{"compound": "single I_Si substitution 4.5 Å below the Si-terminated (10-11) surface of hexagonal MoSi2", "method": "rev-vdW-DF2", "vertical offset of I above the highest atoms of the clean substrate [Å]": -4.45, "off-site displacement of I [Å]": 0.11, "d_min(I–Mo) [Å]": 2.62, "d_min(I–Si) [Å]": 2.78, "Bader net atomic charge Q(I) [e]": -0.32, "maximal displacement magnitude among host atoms [Å]": 0.46}